First-principles data

TM predicts that CuAg₂Al₃S₆ (C2, No. 5) has an energy of mixing ΔE_mix (reference states: CuAlS₂ and AgAlS₂, both in space group P4̄m2) of 15.87 meV atom⁻¹.

HSE06 gives InSb₂Te (P1̄, No. 2) a calculated energy band gap of 0.0 eV.

MACE-MPA-0 (machine-learned potential) predicts that Sc₂NiGa₃ (P3m1, No. 156) has a C44 of 59.12 GPa, a Poisson's ratio (Voigt–Reuss–Hill average) of 0.253, a longitudinal wave speed cL in a polycrystal of 5.069 km s⁻¹, an aggregate shear-wave velocity VS of 2.916 km s⁻¹ and a θD from elastic constants of 374.3 K.

PBEsol predicts that Mg₂SnSiP₄ (I4̄, No. 82) has a V/N of 23 Å^3/atom.

Experiment gives La2S3 (γ, Th3P4-defect structure, I-43d) an optical gap of 2.8 eV. EV93 gives La₂S₃ (C2/m, No. 12) a calculated smallest direct gap of 2.599 eV.

HSE06 predicts that BaCaAg₄S₄ (C2/m, No. 12) has a lowest q = 0 optical phonon frequency ν_opt (minus sign if imaginary) of 42.10 cm-1.

LDA gives gamma-InSe (R3m, No. 160) (+2.25% [11̄00]/[112̄0] shear strain) an energy difference ΔE with respect to the unstrained lattice of 1.045 meV atom⁻¹ and a stress in shear of 0.529 GPa.

HSE06 gives CdGaAsS (R3m, No. 160) a calculated smallest direct gap of 1.411 eV and a harmonic average of the effective mass of holes over crystal directions of 0.172 m0.